Computed values

| compound | symmetry | case | theory | remark | result |
|---|---|---|---|---|---|
| polar orthorhombic (Pca21) ZrO2 with Ba on 3.12% of the cation sites and compensating vacancies on 1.56% of the O sites | - | clamped to the polar phase's (001) plane at +2% biaxial strain, in its own lowest orientation, one quasi-random Zr31BaO63 cell | GGA-PBEsol | not checked against measurements | shortest edge of the pseudocubic cell 4.997 Å; middle edge of the pseudocubic cell 5.154 Å; longest edge of the pseudocubic cell 5.382 Å |
| the reaction MoO2Br2* + B* → MoO2Br* + BBr* on Mo(110) | - | - | rev-vdW-DF2 | this method missed its lab check | activation barrier from the separately adsorbed reactants 1.04 eV |
| CoCp(CO) adsorbed on Co(0001) | - | - | optB88-vdW//rev-vdW-DF2 | the same calculation in rev-vdW-DF2 missed its lab check | formation energy (against Co(s), CH4(g), H2O(g) and H2(g)) 5.86 eV |
| wurtzite zinc oxide | P6₃mc | Er(Zn), q = +1, without phonon-carrier scattering, orientational average | r2SCAN + T-matrix and Boltzmann transport | this method missed its lab check on dopants that give free carriers; the defect's scattering is probably a little low | threshold defect concentration (lowering the lattice thermal conductivity at 300 K by 10%) 6.8e+18 cm⁻³; threshold defect concentration (lowering the lattice thermal conductivity at 300 K by 50%) 1.4e+20 cm⁻³ |
| amorphous SiO₂ bearing 4.1 OH groups per square nanometer | - | surface Si atom (bonded to 4 O, and to N of the adsorbate; 1.5 Å below the adsorbate-free surface's top heavy atom) beside intact adsorbed Al(NMe2)3, surface coverage 0.69 nm⁻² | r2SCAN ΔSCF on r2SCAN+rVV10 geometries | its lab check passed, but had no case like this; one small patch, and a learned potential made the glass; the surface is metastable, as it has a lower form; at best metastable, as a reacted form is lower | core-level Si 2p3/2 binding energy (from the vacuum level of the adsorbate-free surface, calibrated to one measured line) 108.66 eV; core-level Si 2p3/2 binding-energy shift (relative to the substrate's own line) -0.20 eV; initial-state part of the Si 2p3/2 shift (relative to the substrate's own line) 0.11 eV; final-state (screening) part of the Si 2p3/2 shift (relative to the substrate's own line) -0.31 eV |
| beta-silicon nitride | - | C(N)–C(N) center, charge 0, on the N site with 3 Si at 1.73 Å, atom: C with 1 C at 1.70 Å and 3 Si at 1.88 Å, part of the defect | HSE06 ΔSCF on r2SCAN geometries | such values missed their lab check | core-level C 1s binding-energy shift (relative to C on Si's site at charge 0) -6.05 eV |
| absorbed moisture (a single H2O, molecular or as two -OH groups) in amorphous indium-gallium-zinc oxide with a metal atom ratio of 5:1:6 | - | at a site beside a void where it rests at charge 0 as two hydroxyls, with O bonded to Zn at 1.99 Å, In at 2.30 Å, In at 2.47 Å, and O bonded to Zn at 2.01 Å, Zn at 2.03 Å, In at 2.16 Å, Fermi level at the conduction band minimum, against water vapour | HSE06 (relaxed in HSE06) | a learned potential made the glass; not checked against measurements, and a related check on crystals missed; without dispersion; one site in one model | formation energy (charge 0) -1.05 eV |
| InGaZnO4 | P2/m | Ga on Zn's site next to interstitial O, Ga and Zn ordered in rows, charge 0, spin 1/2, about C1 symmetry, nucleus: O with 2 Ga at 1.82 to 1.88 Å and 1 Zn at 2.05 Å, 2.42 Å from the atom with the most spin | HSE06 hybrid DFT | this charge is never the stable one | net p spin on the atom (in its PAW sphere) 0.028 electrons |
| pseudomorphic Nb/Al(110) | - | - | r2SCAN+rVV10 | - | biaxial misfit strain (positive if stretched) (against fcc (110) at the same volume per atom) -3.9 % |
| gas-phase reaction MnBr3 → MnBr2 + Br | - | - | a collision-limit estimate on ωB97M(2)//PBE0-D3(BJ) | not checked against measurements | log10 of an upper bound on the high-pressure rate constant in s⁻¹ (200 °C) 2.4; log10 of an upper bound on the high-pressure rate constant in s⁻¹ (300 °C) 4.7; log10 of an upper bound on the high-pressure rate constant in s⁻¹ (400 °C) 6.2 |
| oxidation reaction between aqueous ethaneperoxoic acid and the germanium-silicon bond of Ge(OSiH₃)₂(SiH₃)-SiH₃ (cluster representation of SiGe with its native oxide on top) | - | 3 extra explicit H2O, [etchant] = 1 M, multistep oxidation pathway | PBE0-D3(BJ)/SMD//B3LYP-D4 | this method missed its lab check; the change with temperature is unreliable; ωB97M-V's barriers for Ge and SiGe are far above those from measured etch rates | log10 of the Eyring rate per bond in s⁻¹ (80 °C, 1 mol/L of etchant) -0.4 |
| clean (100) surface of copper | - | etch step Cl2(g) → 2 Cl (each on 4 Cu) (Cl2 breaking its Cl-Cl bond), surface unit cell of 1.01 nm² | RPBE//r2SCAN+rVV10 | not checked against measurements | reaction energy (from the separated reactants to the product) -3.41 eV |
| Mn-doped polar orthorhombic Hf₀.₅Zr₀.₅O₂ (Pca2₁) with Mn on 3.12% of cation sites and charge-compensating vacancies on 1.56% of O sites | - | σ = 0, one Zr₁₆Hf₁₅MnO₆₃ SQS supercell, coherent polarization reversal with polar/spacer layer exchange | r2SCAN+rVV10 | this method missed its lab check; another path to the same state is lower; real films switch at far lower fields | intrinsic coercive field from the path's steepest slope (forward) 17.2 MV/cm; intrinsic coercive field from the path's steepest slope (backward) 14.7 MV/cm |
| conversion of adsorbed Nb(CH₃)₃Cl₂ and adsorbed SiCl₃ into adsorbed Nb(CH₃)₃Cl and adsorbed SiCl₄ on Si-terminated NbSi₂(101̄2) | - | - | rev-vdW-DF2 | this method missed its lab check; the surface itself rearranges; only an estimate, as no saddle converged | activation barrier from the separately adsorbed reactants 1.51 eV |
| diffusion of the Co self-interstitial along the coincidence interface of Si-terminated CoSi2(111) with Si-terminated 3C-SiC(111) | - | matched at 9:13 surface cells, rotated by 13.9°, SiC strained by 1.5% and 1.5% | GGA-PBEsol | the same calculation in r2SCAN missed its lab check; an idealized interface; not relaxed in its magnetic state | migration barrier (along [-101]) 2.59 eV; migration barrier (along [1-21]) 2.59 eV; migration barrier in the easiest direction minus the bulk's 0.00 eV; migration barrier in the easiest direction minus the bulk's, plus the segregation energy 0.21 eV |
| cubic hafnium carbide (HfC) | Fm3̄m | H at a vacancy trap on the C sublattice | RPBE on rescaled r2SCAN geometries | not checked against measurements | log10 of the vacancies per host atom needed to trap half of the H (100 °C) -23.3; log10 of the vacancies per host atom needed to trap half of the H (400 °C) -12.8; log10 of the vacancies per host atom needed to trap half of the H (800 °C) -8.1 |
| the reaction SiH3OC(CH3)(CHC(CH3)(O))* → acac* + SiH3* on Rh(211) | - | acac: acetylacetonate | r2SCAN+rVV10//rev-vdW-DF2 | not checked against measurements; a lower, chelated state may have been missed; a bond is so stretched that an adsorbate may be little more than its pieces; the slab's lower magnetic state isn't used | reaction energy (each species adsorbed separately) -1.94 eV |
| a Si dangling bond (backed by three Si) near the interface of SiO2 on Si(001) (model 3) | - | 0.8 Å into the Si from interface 2, total charge 0, reaction: Si• + H2 → Si-H + H | HSE06 + transition-state theory with a kT/h prefactor | one path at one site in one model; this method missed its lab check | log10 of the zero-point-corrected forward rate per second (at 125 °C) 0.4; log10 of the zero-point-corrected forward rate per second (at 400 °C) 5.8 |
| antipolar orthorhombic (Pbca) ZrO2 with La on 12.5% of the cation sites and compensating vacancies on 3.12% of the O sites, with the dopants filling adjacent cation planes in turn, normal to the polar phase's c axis | - | Zr₂₈La₄O₆₂ cell at its equilibrium lattice parameters | DFT-LDA | not checked against measurements; the antipolar phase is strongly distorted | energy relative to the monoclinic phase -50.5 meV per formula unit |
| amorphous In-Ga mixed oxide with a molar In-to-Ga ratio of 2:1 | - | Ga atom (bonded to 4 O; to 5 O without the defect; 2.51 Å from the defect) at an O vacancy holding one H (charge -1; as H on metal; the missing O was bonded to 3 In and 1 Ga; nearest metals In at 1.7 Å, Ga at 2.2 Å, In at 2.2 Å, Ga at 2.5 Å and Ga at 3.5 Å) | r2SCAN meta-GGA | not checked against measurements; a learned potential made the glass; metals trap two of the electrons, and in HSE06 such forms are almost never as stable as charge +1; without the cell's charged background, about 0.2 eV higher per unit of positive charge; with the core hole its sign may differ | initial-state Ga 1s binding-energy shift (relative to its element's mean in the defect-free film) 0.37 eV; initial-state Ga 1s binding-energy shift (relative to the same atom without the defect) 0.58 eV |
| CH₃C(CH)CH₃ on Ru(0001) | - | - | rev-vdW-DF2 | - | shortest bond from adsorbate C to surface Ru 2.05 Å; shortest bond from adsorbate H to surface Ru 1.86 Å; C-H bond length within the adsorbate 1.20 Å; longest C-C bond length within the adsorbate 1.51 Å |
| Ir | Fm-3m | P trapped at a vacancy, P next to 12 Ir | r2SCAN meta-GGA | rough, from a coarse k-mesh | relaxation volume 0.3 Å³ |
| H-passivated Si(100)-2×1 surface made up of H–Si–Si–H dimers | - | band of the wag of CH2 bonded to C and Si (mixed with the rock of CH3 bonded to C; one mode per cell) at the reacting site after the step Si-H* + Si(nPr)Cl3 → Si-Si(nPr)Cl2* + HCl, 1.2 nm² supercell | GGA-PBEsol | not checked against measurements; the product may have lower forms | infrared intensity (per cell, field normal to the surface) 0.4 km/mol |
| Rb–In pair (neutral atoms, isolated) | - | lowest-energy electronic solution found, head-on encounter, energy as E_CM | scalar-relativistic LDA | not checked against measurements | distance of closest approach (at 1000 eV) 0.681 Å; distance of closest approach (at 3000 eV) 0.479 Å |